Simulation summary

1. In5AlAs3Sb3 (Pm), V(In)^× (site 1 of 5), 24-atom host supercell, chemical potentials taken from the elemental phases: LDA (remark: doubtful: it includes the strain energy of another functional's geometry) defect formation energy 2.79 eV
2. ordered AlP0.2As0.2Sb0.6 (Imm2): PBEsol bulk modulus 62 GPa
3. Ir3Co (Imm2), Mn(Co), 1-in-9 replacement: PBEsol density of states within about 0.4 eV of the Fermi level 1.163 states/eV per atom, spin polarisation near the Fermi level 2.67 %, net spin moment of the cell 19.91 μB, largest spin moment on one atom 2.123 μB
4. (001) TaRh2 surface (I41/amd), 6.0 Å thick film: r²SCAN surface energy 2.85 J/m2
5. gallium vanadate (Cmcm), Sn(Ga), 1-in-6 replacement: r²SCAN net spin moment of the cell 1 μB, largest spin moment on one atom 0.213 μB
6. AuIn2 (Fm-3m), As(Au), 1-in-8 replacement: r²SCAN (remark: doubtful) substitution energy 1.04 eV
7. Hg2Zn2S3Te (P3m1): HSE06 computed band gap 0.00 eV
8. Hf2MoN3 (P-6m2), Hf(Mo)^×, 48-atom host supercell, chemical potentials taken from the elemental phases: r²SCAN+D3(BJ) (remark: doubtful: it includes the strain energy of another functional's geometry) defect formation energy -4.68 eV
9. TiPd5Sb (P4/mmm): PBEsol density of states within about 0.4 eV of the Fermi level 0.657 states/eV per atom
10. ordered Mg0.2Hg0.8Se0.2Te0.8 (Imm2): PET-MAD-S 1.6 (machine-learned potential) energy of formation -0.42 eV/atom
11. Ti5Pd6Al (Immm): PBEsol density of states within about 0.4 eV of the Fermi level 1.033 states/eV per atom
12. Mn3P (I-4), (100) surface, 8.8 Å film: r²SCAN (remark: doubtful) work function 3.93 eV
13. Mg2CdZn2Se5 (P1), neutral Zn-on-Se antisite (next to 1 Cd and 3 Mg), 30-atom cell: PBEsol mean outward shift of the defect site's first shell of neighbours 0.095 Å, largest shift of a host atom 0.207 Å
14. (100) Ni5Ge surface (C2/m), 11.0 Å thick film: HISS computed band gap 0.00 eV
15. Ca2Ag3Ga4Al (P-4m2), V(Ag)^× (5-fold site), 30 atoms per supercell: v2-sregTM density of states within about 0.4 eV of the Fermi level 0.452 states/eV per atom
16. 4Hb-tantalum disulfide: r²SCAN+rVV10+SOC density of states within about 0.4 eV of the Fermi level 0.499 states/eV per atom
17. (100) Pd2ZnIn2 surface (P4/mbm), 3.4 Å thick film: r²SCAN density of states within about 0.2 eV of the Fermi level 0.541 states/eV per atom
18. CdMn2Br6 (C2/m), sheet, number of layers: 2: TM largest spin moment on one atom 4.457 μB
19. (001) HfTiN surface (C2/m), 19.4 Å thick film: HSE06 work function 3.84 eV
20. W3PN2 (P-62c): SevenNet-l3i5 (machine-learned potential) (remark: doubtful: the cell and its end members may not have kept one structure) energy of mixing from WN and WP in the P-6m2 structure 177.0 meV/atom
21. CaIrPtSi2 (P4/nmm): PET-OMAD-S (machine-learned potential) volume 16.7 Å³/atom
22. (010) SrCuMnTe3 surface (P21/m), 8.3 Å thick film: r²SCAN+rVV10 (remark: doubtful: it includes the strain energy of another functional's geometry) surface energy 0.52 J/m2
23. (11-20) Ti2Ru4PtAl3 surface (R3m), 6.4 Å thick film: r²SCAN+SOC (remark: doubtful: it includes the strain energy of another functional's geometry) surface energy 2.55 J/m2
24. Y5InAl2 (Fmmm), neutral Y vacancy (9-fold site), 32-atom cell, from the pure elements: vdW-DF3-opt1 (remark: doubtful: it includes the strain energy of another functional's geometry) defect formation energy 2.47 eV